Calculated properties

In4Sn4BiSb3 (space group Pm)
functional: GGA-PBEsol
density of states within about 0.4 eV of the Fermi level: 0.431 states/eV per atom
energy relative to the P3m1 order: 0.148 meV/atom

Zr3Co4Ge4 (space group Immm)
functional: SOGGA
density of states within about 0.4 eV of the Fermi level: 0.756 states/eV per atom

Pt4S5Te3 (space group Pm), +3% shear strain between [100] and [010]
functional: rev-vdW-DF2
density of states within about 0.4 eV of the Fermi level: 0.313 states/eV per atom
energy relative to the unstrained cell: 3.361 meV/atom
shear stress: 1.733 GPa

CrV2CN2 (space group Fmmm), +1% biaxial strain in the (001) plane
functional: r²SCAN
remark: doubtful
density of states within about 0.4 eV of the Fermi level: 0.512 states/eV per atom
largest spin moment on one atom: 1.998 μB
energy relative to the unstrained cell: 2.947 meV/atom
mean in-plane stress, positive in tension: 4.917 GPa

VS (space group P63mc), parallel spin configuration
functional: WC
density of states within about 0.4 eV of the Fermi level: 0.840 states/eV per atom
spin polarisation near the Fermi level: -4.04 %
largest spin moment on one atom: 1.823 μB

Hf3Ir4Si4 (space group Immm)
functional: r²SCAN
density of states within about 0.4 eV of the Fermi level: 0.398 states/eV per atom

Ga2In2B2AsSb5 (space group Pmm2)
functional: DFT-LDA
density of states within about 0.4 eV of the Fermi level: 0.056 states/eV per atom

BaSrZrTaO6 (space group P4/nmm)
functional: HISS+SOC
density of states within about 0.4 eV of the Fermi level: 0.177 states/eV per atom

InGa6N5As2 (space group R3m)
functional: vdW-DF-C09
density of states within about 0.4 eV of the Fermi level: 0.109 states/eV per atom

FePtCuNi2 (space group Cm), R3m order with 20% unlike pairs
functional: r²SCAN
density of states within about 0.4 eV of the Fermi level: 0.829 states/eV per atom
spin polarisation near the Fermi level: -63.42 %
largest spin moment on one atom: 2.969 μB

Nb2Ta2S5Se3 (space group P3m1), at 3 GPa
functional: rev-vdW-DF2
density of states within about 0.4 eV of the Fermi level: 0.486 states/eV per atom

Al7P6Sb (space group R3m)
functional: GGA-PBEsol
density of states within about 0.4 eV of the Fermi level: 0.064 states/eV per atom

Hf2Co3Si (space group P63/mmc)
functional: r²SCAN
density of states within about 0.4 eV of the Fermi level: 0.751 states/eV per atom
shear modulus (Hill average): 103.2 GPa
Young's modulus (Hill average): 265.9 GPa
elastic constant C11: 393.4 GPa
elastic constant C12: 97.05 GPa
elastic constant C13: 129.2 GPa

La2IrO5 (space group I4/m), pressurized to 7.5 GPa
functional: SOGGA
density of states within about 0.4 eV of the Fermi level: 0.555 states/eV per atom

Co5Al6 (space group Immm), +1.6% uniaxial strain along [100], other dimensions held
functional: r²SCAN+rVV10
density of states within about 0.4 eV of the Fermi level: 0.403 states/eV per atom

Fe2AlGe (space group P4/mmm), P4/mmm site ordering, fraction of unlike pairs = 67%
functional: r²SCAN
density of states within about 0.4 eV of the Fermi level: 0.782 states/eV per atom
spin polarisation near the Fermi level: -25.87 %
largest spin moment on one atom: 0.152 μB

Mn2Rh5Cu (space group I4/mmm), pressurized to 4 GPa
functional: GGA-PBEsol
remark: not the ground state
density of states within about 0.4 eV of the Fermi level: 1.225 states/eV per atom
largest spin moment on one atom: 2.887 μB

V2MoS8 (space group Cmm2), pressurized to 1.5 GPa
functional: DFT-LDA
density of states within about 0.4 eV of the Fermi level: 0.384 states/eV per atom

Mo2CAs (space group Pmm2)
functional: OFR2
density of states within about 0.4 eV of the Fermi level: 0.467 states/eV per atom

Co3Au3Sn2 (space group Pm)
functional: r²SCAN
density of states within about 0.4 eV of the Fermi level: 0.562 states/eV per atom
largest spin moment on one atom: 1.701 μB

Sc8SnPb3N2 (space group Amm2)
functional: DFT-LDA
density of states within about 0.4 eV of the Fermi level: 0.632 states/eV per atom

VMoGe3As (space group Cm)
functional: GGA-PBEsol
density of states within about 0.4 eV of the Fermi level: 0.393 states/eV per atom

VFeAs2 (space group Pmc21), parallel spin configuration
functional: TM
density of states within about 0.4 eV of the Fermi level: 0.743 states/eV per atom
spin polarisation near the Fermi level: -9.77 %
largest spin moment on one atom: 1.262 μB

PdPtB (space group Pmn21)
functional: r²SCAN
density of states within about 0.4 eV of the Fermi level: 0.246 states/eV per atom